Simulation summary

Formula & Space group & Case & Functional & Density of states within about 0.4 eV of the Fermi level [states/eV per atom] \\
\hline
niobium ruthenium silicide NbRuSi & P-62m & - & DFT (r2SCAN) & 0.634 \\
A15 V3Si & Pm-3n & arsenic on the silicon site (As_Si), 1 out of 8 & DFT (PBEsol) & 1.214 \\